formula	space group	system	theory	remark	result
clean AlN(10-10) slab	-	band of the symmetric C-H stretch of CH3 bonded to N (6 modes per cell) at the reacting site after the step Hf(NMe2)4 → Hf(NMe2)3* + NMe2*, cell area 0.9 nm²	PBEsol	the product may have lower forms	intensity-weighted centroid of the harmonic frequencies 2863 cm^-1
MgO	Fm-3m	Sb substituting for Mg, defect charge -1, carrier-phonon scattering not included	r²SCAN + T-matrix and Boltzmann transport	this method missed its lab check on dopants that give free carriers; the defect's scattering is probably a little low; may not be converged in the phonon mesh	lattice thermal conductivity at 300 K for a defect concentration of 1 × 10¹⁷ cm⁻³ 53.5 W/mK; k_L (300 K, defect conc. 1e18 cm⁻³) 51.8 W/mK; κ_L at 300 K with 1 × 10¹⁹ defects/cm³ 44.7 W/mK; lattice contribution to the thermal conductivity at 300 K with 1 × 10²⁰ defects per cm³ 24.4 W/mK; κ_lat(300 K) at a defect concentration of 1×10²¹ cm⁻³ 6.47 W/mK
additional B atom in a-WSi₂	-	in one cell, at the most stable site, with nearby atoms Si 2.20, W 2.23, Si 2.37, Si 2.37, W 2.39, W 2.41, W 2.45 Å away, without zero-point energy	RPBE on rescaled r²SCAN geometries	not checked against measurements; the glass itself settled at a site, which makes this unsure; a site's energy may be too low, if the glass itself settled; a most stable site has a host atom moved to another place, and a lower one may have been missed; a learned potential made the glass	solution energy per solute atom at the energetically preferred site, with respect to α-rhombohedral boron -0.26 eV
wurtzite GaN	P6₃mc	vacant Ga site adjacent to Cd substituting for Ga, spin-polarized, total moment 0 μB at charge state 0 and 1 μB at charge state -1, not the lowest-energy structure but a metastable one at charge state -1	DD-r²SCAN	the same atoms are lower as another defect; a lower electronic state was found; such values missed their lab check	emission linewidth at 0 K for electron capture by the 0 charge state 0.45 eV; PL FWHM (0 K, hole capture, initial charge -1) 0.44 eV
Ni3Al	Pm-3m	interstitial Br, most stable site, Br next to 6 Ni, host Ni displaced off the lattice sites, Br taken from Br2 gas	r2SCAN	not checked against measurements; run without spin, though r2SCAN would give the crystal moments; the small cell strains the interstitial, raising its energy	solution energy without ZPE correction 5.79 eV; E_sol (with ZPE) 5.83 eV
AlN₂Ti	I4₁/amd	diffusion of interstitial Rh, ordered alloy	r2SCAN	-	Bader atomic charge of rhodium in the transition-state configuration -0.39 e; Rh magnetic moment at the saddle point 0 Bohr magnetons; defect relaxation volume in the saddle-point configuration 26.5 Å³; closest Rh-N contact in the saddle-point configuration 1.87 Å; closest Rh-Al contact in the saddle-point configuration 2.08 Å; closest Rh-Ti contact in the saddle-point configuration 2.09 Å
Cu2Al3	P-3m1	free-standing 0.43 nm thick (10-10) film, 4 atomic layers, both faces Al-terminated, 300 K, current along [0001]	r2SCAN	not checked against measurements	width-normalized ballistic conductance 4.27 G₀/nm; ballistic conductance per unit cross-sectional area 0.777 ×10¹⁵ S/m²; ballistic G/A as a fraction of the bulk value 1.46; CRTA conductivity divided by the bulk value at identical τ 1.45
amorphous In-Ga mixed oxide with a molar In-to-Ga ratio of 2:1	-	O atom (bonded to 2 In and 1 Ga; 3.74 Å from the defect) at interstitial H (charge +1; as a hydroxyl; nearest metals In at 2.5 Å, In at 2.6 Å, In at 2.8 Å, Ga at 2.8 Å and In at 3.1 Å)	r2SCAN	not checked against measurements; a learned potential made the glass; without the cell's charged background, about 0.2 eV higher per unit of positive charge; with the core hole its sign may differ	O 1s BE shift (initial state only) vs. mean O BE of the defect-free film 0.22 eV; initial-state chemical shift of the O 1s XPS binding energy from the same atom's defect-free value 0.21 eV
ALD surface step CH₃OH* + O* → CH₃O* + OH* on Ru(0001) with 9.8 nm⁻² of preadsorbed O	-	surface cell area 1.02 nm²	rev-vdW-DF2	not checked against measurements	reaction energy for separately adsorbed reactants and products 0.27 eV
alpha-Al₂O₃	R-3c	F substituting for O adjacent to F substituting for O, charge -1, spin 1/2, about C1 symmetry, nucleus: O with 3 Al at 1.82 to 1.89 Å, 2.45 Å from the atom with the most spin	HSE06	this charge is never the stable one	p-projected spin magnetization within the atom's PAW sphere 0.028 electrons
ZrSiO4	I41/amd	P on O's site	HSE06	the host's gap may be too narrow; not checked against measurements	acceptor ionization energy (-1/0) 3.91 eV; (-1/0) charge transition level below the CBM 2.55 eV
amorphous In-Zn mixed oxide with a molar In-to-Zn ratio of 1:1	-	In atom (bonded to 6 O; 3.61 Å from the defect) at an O vacancy holding one H (charge +1; as H on metal; the missing O was bonded to 2 In and 2 Zn; nearest metals Zn at 1.9 Å, In at 2.1 Å, Zn at 2.6 Å, In at 3.0 Å and In at 3.6 Å)	LAK on r²SCAN geometries	such values missed their lab check, which had only other elements; a learned potential made the glass	¹¹⁵In quadrupolar coupling constant C_Q 136 MHz
HfO2	Pca21	Sr on Hf's site next to Y on Hf's site, charge 0, spin 1/2, about C1 symmetry	DD-PBE0 on HSE06 geometries	a lower, rearranged state exists; the electron may be partly the host's own	total spin-up minus spin-down population of the Hf atoms -0.03 electrons; total spin-up minus spin-down population of the O atoms 1.03 electrons; total spin-up minus spin-down population of the Sr atoms 0.00 electrons; total spin-up minus spin-down population of the Y atoms 0.00 electrons
4H-SiC	P63mc	C on Si's site next to Cl on C's site, on the hexagonal site of C and the quasi-cubic site of Si, net spin 1 μB at charge +2 and 0 μB at charge +1, in a metastable form at charge +2	HISS	such values missed their lab check	Franck–Condon energy E_FC in final charge state +2, from the ground-state geometry of initial charge state +1 0.82 eV; HR factor, q = +2, starting at the q = +1 geometry 12; effective phonon frequency ħΩ for charge state +2 in the +2/+1 configuration coordinate diagram 63 meV; Franck–Condon energy E_FC in final charge state +1, from the ground-state geometry of initial charge state +2 0.52 eV; HR factor, q = +1, starting at the q = +2 geometry 8.2; effective phonon frequency ħΩ for charge state +1 in the +2/+1 configuration coordinate diagram 58 meV
reaction Ir(MeCp)(cod)* → Ir(cyclo[C(CH2)CHCHCHCH])(cod)* + H* on Ir(211)	-	cod: 1,5-cyclooctadiene	optB88-vdW//rev-vdW-DF2	the same calculation in rev-vdW-DF2 missed its lab check; an adsorbate's ring lies on the surface, and has nearly left its metal	activation energy from the adsorbed reactant 0.66 eV
gaseous Ta(OH)3	-	name: trihydroxotantalum	binary-encounter-Bethe (BEB) theory on G0W0 levels//ωB97X-D3(BJ)	not checked against measurements	electron-impact TICS at 50 eV 11.9 Å²; electron-impact TICS at 70 eV 12.5 Å²; electron-impact TICS at 100 eV 12.2 Å²; electron-impact TICS at 200 eV 9.88 Å²; electron-impact TICS at 500 eV 5.95 Å²; electron-impact TICS at 1000 eV 3.65 Å²
amorphous multicomponent oxide with In, Ga and Zn cations in a mole ratio of 1:1:2	-	Zn atom (neighbours O at 1.98, 1.99 and 2.00 Å; H at 1.60 Å; nearest metal Zn at 2.77 Å; 1.6 Å from the defect) at an O vacancy holding two H (charge 0; as two H on metals; the missing O was bonded to 1 Ga and 2 Zn; nearest metals Ga at 1.9 Å, Zn at 1.9 Å, Zn at 2.1 Å, Zn at 3.1 Å and Ga at 3.3 Å)	HSE06 ΔSCF on r²SCAN geometries	not checked against measurements; a learned potential made the glass	E_B(Zn 2p) − ⟨E_B(Zn 2p, defect-free film)⟩ 0.06 eV
second transition state in the aqueous cleavage of the Sc-O bond of Sc(OH)2(H2O)-OSi(OH)3 (a cluster model of a silicate of Sc) by H2O2 (keeping its O-O bond)	-	3 further explicit waters, etchant at 1 mol/L, a path on which the metal first binds the new group; at this point: 2 H transfers	ωB97M-V/SMD//B3LYP-D4	-	Wiberg bond index of the Sc–O bond to the leaving group 0.54; central Sc atomic charge (IAO) 1.38 e; IAO charge on the leaving O -1.01 e
amorphous In-Zn mixed oxide with a molar In-to-Zn ratio of 1:2	-	interstitial H (charge -1)	r2SCAN	not checked against measurements; a learned potential made the glass; with the core hole its sign may differ; some sites may ionize in a larger cell; some sites aren't minima in HSE06; some sites include a lasting rearrangement of the glass; most sites probably have a lower form	1σ dispersion of the initial-state O 1s binding energy shift among 28 sites, averaged per site over O within 4 Å of the defect, relative to the same atoms without the defect 0.08 eV
Fe 2-atom cluster on α-cristobalite SiO₂(101) with 4.9 F per square nanometre	-	no reaction with the surface	r²SCAN+rVV10	this method missed its lab check; the two forms lie at unlike depths, so it's no preference of shape; rests on an intact structure that is metastable against reacting with the surface; the heaped form may be barely stable, or a saddle; the flat form isn't level	energy change on going from the flat-lying to the heaped or upright form 0.63 eV
Si DB with Si_2O backbonding near the HfSiO₄/Si(001) interface	-	0.7 Å into the Si from interface 1, the upper (001) face of Si against HfSiO4, total charge +1, reaction: Si-H → bare Si + H in a nearby bond	HSE06	one path at one site in one model; this method missed its lab check	reverse reaction barrier 0.79 eV
Cu at the coincidence interface of Ir(111) with TiN(001)	-	one solute atom per 1.02 nm², matched at 16:11 surface cells, rotated by 4.3°, TiN strained by 3.6% and 0.3%	RPBE	the same calculation in r2SCAN missed its lab check; an idealized interface, with no sites tried inside the TiN	Rice-Wang ΔW_sep per solute, solute retained on the cleaved Ir surface (< 0 embrittling) -0.03 eV
wurtzite CdS (P6₃mc) containing 1.2×10²¹ cm⁻³ of Ga on the Cd site (6.25% substitution)	-	periodically arranged neutral impurities, cell dimensions from r2SCAN+rVV10 for the undoped crystal, no spin-orbit interaction	r2SCAN	not checked against measurements	Fermi level relative to the conduction band minimum in the rigid-band model of the undoped host with the same number of electrons 1.348 eV; D(E_F) for rigid bands of the pure host at matched electron density 2.3e+21 per eV per cm³
amorphous ZrF4	-	reaction Zr(C2H5)3* + F* → Zr vacancy + ZrF(C2H5)3(g) at a top Zr atom (originally bonded to 6 F), 1.39 nm² cell	HSE06-D3(BJ)//r²SCAN+rVV10	not checked against measurements; one site of one small amorphous model	E_des(etch product) 2.72 eV
Cl adatom on Co/Si-terminated CoSi(100) with 3.4 CH₂CHCH₂ per nm² preadsorbed	-	surface cell area 1.17 nm²	RPBE//rev-vdW-DF2	the same calculation in rev-vdW-DF2 missed its lab check on clean surfaces	energy of adsorption (negative = exothermic) -2.79 eV; coverage-induced change in adsorption energy from the clean surface (positive if weaker) 0.22 eV
Ge(110) surface with each topmost Ge atom bonded to one H atom	-	etch step F2(g) → F (on a further Ge) + F (on a further H), with the surface's Ge-Ge and Ge-H parted, which frees HF, with the surface's Ge-Ge formed (the first reaction of F2 near the Ge-Ge back bond of (*Ge)(*GeH)GeF2; once the site has reacted with 1 HF), 1.36 nm² surface cell	rev-vdW-DF2//r²SCAN+rVV10	r2SCAN+rVV10 missed its lab check on barriers; another bond may react more easily; the saddle may be that of another motion	activation energy from the adsorbed state -0.01 eV; relative TS energy (separated reactants = 0) -0.13 eV; reverse barrier height 5.42 eV; ΔE‡_overall (maximum of E_j − E_i with state j after state i) 0.00 eV
pristine TiN(100) surface	-	reaction SiH2(NHtBu)2 → SiH2(NHtBu)* + NHtBu* (dissociative adsorption), 1.16 nm² surface cell	RPBE//r²SCAN+rVV10	not checked against measurements; its electronic state is in doubt	binding energy before reaction (negative if bound) 0.13 eV; E_rxn (product vs. separated reactants) 1.16 eV; reaction energy ΔE, separated reactants → product, at the most favorable site found 1.08 eV
layered hexagonal Zn₀.₆₇Mg₀.₃₃O (flatness imposed) with an Se content of 4.17% on the anion sublattice	-	fully relaxed, single Zn₃₂Mg₁₆O₄₆Se₂ SQS	LDA	not checked against measurements	ΔE vs. wurtzite (B4) 82.8 meV per formula unit
aluminum and chlorine co-doped monoclinic ZrO₂ (P21/c) with cation-site and anion-site dopant fractions of 6.25% and 3.12% respectively	-	fully relaxed, single Zr₃₀Al₂O₆₂Cl₂ SQS	PBEsol	not checked against measurements	ε_∞ (mean) 5.21
formation of the neutral complex [Co(C₇H₄O₃)(H₂O)₄] from [Co(H₂O)₆]²⁺ and C₇H₄O₃²⁻ with release of 2 H₂O in aqueous solution	-	ligand, in any protonation state: salicylate	ωB97M-V/SMD//B3LYP-D4 with no outer waters	this method missed its lab check; the method's mean absolute error on like measurements is 9.3 log units	log K for binding at 25 °C 19.0; standard molar Gibbs energy of reaction at 25 °C -108.2 kJ mol⁻¹
hydrogen-terminated diamond(100) (2×1), a single H on every dimer atom, after 2.0 HCl per nm² have adsorbed	-	removal of one surface atom as CH2(g), 1.01 nm² surface cell	rev-vdW-DF2//r²SCAN+rVV10	not checked against measurements; a rebuilt layer, which a real surface needn't reach; an upper bound	E_removal (easiest site found, any ligands from the surface) 5.94 eV
Hf(NMe2)4 adsorbed on hydroxylated monoclinic ZrO2(-111), with 2.3 terminal OH, 2.3 bridging OH and 2.3 H2O per nm²	-	coverage 0.75 per nm², reacted: HfC8H25N4 (with H from the surface, on O and Zr)	RPBE-D3//r²SCAN+rVV10	not checked against measurements; other products may be lower	reactive adsorption energy from the gas (negative if exothermic) -2.87 eV